DFT results

At the LAK on r2SCAN geometries level, an O atom (bonded to 1 In and 2 Ga; 3.97 Å from the defect) at an O vacancy holding one H (charge +1; as H on metal; the missing O was bonded to 3 In and 1 Ga; nearest metals In at 2.0 Å, In at 2.1 Å, Ga at 2.4 Å, In at 2.6 Å and In at 3.8 Å) in amorphous In-Ga-O with In:Ga = 1:1 (remark: such values missed their lab check; a learned potential made the glass) shows a C_Q(¹⁷O) of 3.85 MHz.
At the r²SCAN level, an O atom (bonded to 1 In and 2 Ga at 1.81 to 2.11 Å) in amorphous In-Ga-Zn oxide (In:Ga:Zn = 3:1:1) (defect-free, quenched sample 6) (remark: such values missed their lab check; a learned potential made the glass) shows a C_Q(¹⁷O) of 5.46 MHz and a η (EFG) of 0.58.